Computed values

amorphous HfO2 surface bearing 6.7 OH groups per nm², reaction HfCl4 → HfCl3* + Cl* at a full inhibitor layer of methanethiol (bound by MeSH + OH* → CH3S* + H2O; 3.3 per nm²), less one molecule per cell,, surface cell area 1.19 nm², p = 10 Pa by transition-state theory on rev-vdW-DF2//r2SCAN+rVV10 (remark: not checked against measurements; one patch of a glass that a learned potential made; the product can fall back, so it assumes a further step that takes 1 s; with estimated vibrations) → common logarithm of the net per-site reaction rate in s⁻¹ at 150 °C, competition from other reactions ignored -3.0, common logarithm of the net per-site reaction rate in s⁻¹ at 250 °C, competition from other reactions ignored -3.9, common logarithm of the net per-site reaction rate in s⁻¹ at 350 °C, competition from other reactions ignored -5.4
bare W(110), reaction Ru(tmm)(CO)3 → C7H5O3Ru* + H* (by C-H scission; Ru(tmm)(CO)3 = tricarbonyl(trimethylenemethane)ruthenium) at a full inhibitor layer of pyridine (bound by pyridine → C5H4N* + ½ H2; 4.7 per nm²), less one molecule per cell,, 1.48 nm² cell, gas at 10 Pa by transition-state theory on rev-vdW-DF2//r2SCAN+rVV10 (remark: not checked against measurements; assumes that the H is carried off; the inhibitors move aside, over an unknown barrier; the top may be a constrained point on the way into the layer; with estimated vibrations) → common logarithm of the net per-site reaction rate in s⁻¹ at 150 °C, competition from other reactions ignored -2.1, common logarithm of the net per-site reaction rate in s⁻¹ at 250 °C, competition from other reactions ignored -2.3, common logarithm of the net per-site reaction rate in s⁻¹ at 350 °C, competition from other reactions ignored -2.5
pristine Cu(111), reaction Ru(tmm)(CO)3 → Ru(tmm)(CO)2* + CO* (Ru(tmm)(CO)3 = tricarbonyl(trimethylenemethane)ruthenium) at a full inhibitor layer of hexanethiol (bound by HexSH → C6H13S* + ½ H2; 6.1 per nm²), surface cell area 1.48 nm², p = 10 Pa by transition-state theory on optB88-vdW//r2SCAN+rVV10 (remark: not checked against measurements; a surface atom is drawn up, over an unknown barrier; from a constrained structure, not a true saddle; the final products' energy is unknown; with estimated vibrations) → common logarithm of the net per-site reaction rate in s⁻¹ at 150 °C, competition from other reactions ignored -99.0, common logarithm of the net per-site reaction rate in s⁻¹ at 250 °C, competition from other reactions ignored -80.3, common logarithm of the net per-site reaction rate in s⁻¹ at 350 °C, competition from other reactions ignored -67.6
pristine Ru(0001), reaction [C4H7O2]* + Ru(tmm)(CO)3 → [C4H7O2]Ru(tmm)(CO)2* + CO (Ru(tmm)(CO)3 = tricarbonyl(trimethylenemethane)ruthenium) at a full inhibitor layer of butanoic acid (bound by nPrCOOH → C4H7O2* + ½ H2; 6.3 per nm²), surface cell area 1.57 nm², p = 10 Pa by transition-state theory on optB88-vdW//r2SCAN+rVV10 (remark: not checked against measurements; from a constrained structure, not a true saddle; the final products' energy is unknown; with estimated vibrations) → common logarithm of the net per-site reaction rate in s⁻¹ at 150 °C, competition from other reactions ignored -62.8, common logarithm of the net per-site reaction rate in s⁻¹ at 250 °C, competition from other reactions ignored -51.0, common logarithm of the net per-site reaction rate in s⁻¹ at 350 °C, competition from other reactions ignored -43.0
amorphous Si3N4 with 4.3 NH2 and 4.3 NH per nm², carrying the product of N-H* + Ru(acac)2(CO)2 → N-Ru(acac)(CO)2* + Hacac, reaction Ru(acac)(CO)2* + H2 → RuH(CO)2* + Hacac, surface cell area 2.33 nm², p = 10 Pa by transition-state theory on HSE06-D3(BJ)//r2SCAN+rVV10 (remark: not checked against measurements; its edge-sharing tetrahedra may be unusually reactive; one patch of a glass that a learned potential made; the precursor's own reaction is doubtful; the slab has a lower form) → common logarithm of the net per-site reaction rate in s⁻¹ at 150 °C, competition from other reactions ignored -5.1, common logarithm of the net per-site reaction rate in s⁻¹ at 250 °C, competition from other reactions ignored -3.7, common logarithm of the net per-site reaction rate in s⁻¹ at 350 °C, competition from other reactions ignored -2.7, common logarithm of the net per-site reaction rate in s⁻¹ at 450 °C, competition from other reactions ignored -2.0
bare (100) face of TiN, reaction ZrCp(NMe2)3 → Zr(C5H5)(NMe2)2* + NMe2* (ZrCp(NMe2)3 = (cyclopentadienyl)tris(dimethylamido)zirconium), surface cell area 1.16 nm², p = 10 Pa by transition-state theory on rev-vdW-DF2//r2SCAN+rVV10 (remark: this method missed its lab check on sticking probabilities; a higher saddle may lie on the way; a structure isn't fully relaxed; crowded by its periodic images; the product can fall back, so it assumes a further step that takes 1 s) → common logarithm of the net per-site reaction rate in s⁻¹ at 150 °C, competition from other reactions ignored 2.9, common logarithm of the net per-site reaction rate in s⁻¹ at 250 °C, competition from other reactions ignored 3.0, common logarithm of the net per-site reaction rate in s⁻¹ at 350 °C, competition from other reactions ignored 0.4, common logarithm of the net per-site reaction rate in s⁻¹ at 450 °C, competition from other reactions ignored -2.1
pristine Mo(110), reaction MoO2Cl2 → MoO2Cl* + Cl* at a full inhibitor layer of benzenethiol (bound by PhSH → C6H5S* + ½ H2; 2.0 per nm²), surface cell area 1.54 nm², p = 10 Pa by transition-state theory on r2SCAN+rVV10 (remark: not checked against measurements; the inhibitors move aside, over an unknown barrier; with estimated vibrations) → common logarithm of the net per-site reaction rate in s⁻¹ at 250 °C, competition from other reactions ignored 4.2, common logarithm of the net per-site reaction rate in s⁻¹ at 400 °C, competition from other reactions ignored 4.2, common logarithm of the net per-site reaction rate in s⁻¹ at 550 °C, competition from other reactions ignored 4.1
α-cristobalite SiO2(101) at a coverage of 4.9 Cl nm⁻², reaction Cl* + Hf(MeCp)2Me(OMe) → Me* + Hf(MeCp)2Cl(OMe) (Hf(MeCp)2Me(OMe) = methoxo(methyl)bis(methylcyclopentadienyl)hafnium), surface cell area 1.63 nm², p = 10 Pa by transition-state theory on HSE06-D3(BJ)//r2SCAN+rVV10 (remark: r2SCAN+rVV10 missed its lab check on sticking probabilities; a higher saddle may lie on the way; with estimated vibrations) → common logarithm of the net per-site reaction rate in s⁻¹ at 150 °C, competition from other reactions ignored -10.6, common logarithm of the net per-site reaction rate in s⁻¹ at 250 °C, competition from other reactions ignored -9.6, common logarithm of the net per-site reaction rate in s⁻¹ at 350 °C, competition from other reactions ignored -8.8, common logarithm of the net per-site reaction rate in s⁻¹ at 450 °C, competition from other reactions ignored -8.3
amorphous Ta2O5 surface bearing 4.7 OH groups per nm², reaction O-H* + Ru(PhEt)(Et-chd) → O-Ru(Et-chd)(PhEt·H)* (Ru(PhEt)(Et-chd) = (1-ethyl-1,4-cyclohexadiene)(ethylbenzene)ruthenium), surface cell area 1.27 nm², p = 10 Pa by transition-state theory on optB88-vdW//r2SCAN+rVV10 (remark: r2SCAN+rVV10 missed its lab check on sticking probabilities; a lower path may exist; one patch of a glass that a learned potential made; the path runs on past a lower product; the product can fall back, so it assumes a further step that takes 1 s; the slab has a lower form; with estimated vibrations) → common logarithm of the net per-site reaction rate in s⁻¹ at 150 °C, competition from other reactions ignored -8.3, common logarithm of the net per-site reaction rate in s⁻¹ at 250 °C, competition from other reactions ignored -7.2, common logarithm of the net per-site reaction rate in s⁻¹ at 350 °C, competition from other reactions ignored -8.3, common logarithm of the net per-site reaction rate in s⁻¹ at 450 °C, competition from other reactions ignored -9.4